At the rev-vdW-DF2 level, monoclinic ordered TaSe<sub>0.25</sub>S<sub>2.75</sub> [Pm] shows a formation energy from the elements of -0.97 eV per atom.
At the r²SCAN+rVV10 level, ε-Fe<sub>5</sub>Al<sub>8</sub> (remark: doubtful: it includes the strain energy of another functional's geometry) shows a formation energy from the elements of -0.19 eV per atom.
According to r²SCAN+D3(BJ), monoclinic Bi<sub>2</sub>Sb<sub>3</sub>GaTe<sub>9</sub> [Cm] has a mean atomic volume of 32.8 Å³/atom.
At the BEEF-vdW level, the (100) surface plane of tetragonal BaAgSn [P4/nmm] (film 4.9 angstroms in thickness) (remark: doubtful: it includes the strain energy of another functional's geometry) shows a γ<sub>surf</sub> of 0.52 J/m2.